First-principles data

With G0W0 with spin-orbit coupling, we obtain for trigonal Al2Ga4O9 (P-3c1, trigonal) a calculated bandgap of 6.43 eV.
Calculations on orthorhombic Cs2S3 (Cmc21, orthorhombic) with HSE yield a calculated bandgap of 2.43 eV.
With HSE, we obtain for SrTa2N4 (Cmcm) a calculated bandgap of 1.14 eV.
Calculations on tetragonal AlGaMgTe4 (I-4, tetragonal) with HSE yield a calculated bandgap of 2.23 eV.
Calculations on monoclinic Ga2Y4O9 (P21/c, monoclinic) with G0W0 with spin-orbit coupling yield a calculated bandgap of 6.03 eV.
Calculations on monoclinic MnBaSe3 (C2/c, monoclinic) with HSE yield a calculated bandgap of 0.18 eV.
With HSE, we obtain for orthorhombic V2SrO5 (Pmmn, orthorhombic) a calculated bandgap of 3.28 eV.
Calculations on monoclinic V5CuO12 (C2, monoclinic) with HSE yield a calculated bandgap of 1.38 eV.
Calculations on Ti5GeSi2 (Cmcm) with r²SCAN yield a calculated bandgap of 0.00 eV.
With HSE06+D3, we obtain for tetragonal GaZn2CuTe4 (I-4, tetragonal) a calculated bandgap of 1.63 eV.
Calculations on Ruddlesden-Popper ZrBa2O4 with G0W0 with spin-orbit coupling yield a calculated bandgap of 5.21 eV.
With HSE, we obtain for melilite-type CoSr2Ge2O7 a calculated bandgap of 3.39 eV.
Calculations on orthorhombic InBiTe (Pnma, orthorhombic) with HSE yield a calculated bandgap of 0.96 eV.
Calculations on monoclinic Ga2GeO5 (P21/c, monoclinic) with HSE yield a calculated bandgap of 4.52 eV.
Calculations on tetragonal In2CdSiAs4 (I-42m, tetragonal) with HSE yield a calculated bandgap of 0.90 eV.
With HSE, we obtain for beta-C3N4 a calculated bandgap of 4.87 eV.